PBEsol run on Pd4Ag5 (C2/m) finished: theoretical bandgap = 0.00 eV
HSE06 run on BaSr2Ti3O9 (P4/mmm), -0.5% biaxial strain in the (100) plane finished: theoretical bandgap = 3.18 eV
HSEsol run on AgCuTeO4 (I-4) finished: theoretical bandgap = 0.00 eV
HSE06 run on KTl2TaSe4 (I-42m), on the lattice of RbTl2TaSe4 finished: theoretical bandgap = 2.84 eV
LDA run on GeSb4Se7 (P-3m1), at 8 GPa finished: theoretical bandgap = 0.00 eV
MVS run on HfVSn2S8 (P3m1), +1% biaxial strain in the (0001) plane finished: theoretical bandgap = 0.00 eV
HSEsol run on Sc2Ir3PdSi4 (P-4m2), on the lattice of La2Ir3PdSi4 finished: theoretical bandgap = 0.00 eV
r²SCAN+rVV10 run on TaRu4NiAl2 (R-3m) finished: theoretical bandgap = 0.00 eV
HSE06 run on sodium octafluorotantalate (C2/c), at 6 GPa finished: theoretical bandgap = 6.79 eV
HSE06 run on Ca2LuRuO6 (C2/m) finished: theoretical bandgap = 2.12 eV
r2SCAN run on InTlBr6 (R-3) finished: theoretical bandgap = 0.89 eV
PBE0 run on Mg2CuScS4 (I-42m) finished: theoretical bandgap = 3.92 eV